[r2SCAN+rVV10] an antiparallel bilayer of WS2 on MoS2 in AbA BaB stacking, sites lettered from the bottom, anions in capitals, strained to a common lattice, doped by two symmetric gates, carriers at 300 K, atoms held fixed, steps are vacuum above minus below, each extrapolated to the plane midway between the outermost atoms (remark: this method missed its lab check): electrostatic potential difference across the stack at an electron concentration of 3×10¹³ cm⁻² = 281.8 mV
[r2SCAN] the (323) twin boundary in C11b WSi2: shortest Si-Si contact = 2.40 Å, minimum Si-W distance = 2.47 Å, shortest W-W contact = 2.73 Å
[ωB97M-V//r2SCAN+rVV10] a-HfO2 (6.7 OH/nm²), reaction HfCl4 → HfCl3* + Cl* at a full inhibitor layer of 2,2,6,6-tetramethyl-3,5-heptanedione (enol) (bound by Hthd + OH* → C11H19O2* + H2O; 1.7 per nm²), slab cell with a surface area of 1.19 nm² (remark: not checked against measurements; in the adsorbed product the ligand only bridges to the surface; one patch of a glass that a learned potential made): ΔE, separated reactants → adsorbed products = -0.87 eV
[r2SCAN+rVV10] wurtzite AlN containing 33.3 at.% lanthanum relative to total cations, (0001) film, +2% epitaxial strain, one Al32La16N48 SQS supercell: mass per unit volume = 4.765 g/cm³, ω_eff,⊥ of the polar phonons (⊥ c) = 388 cm⁻¹, effective polar phonon frequency (∥ c) = 365 cm⁻¹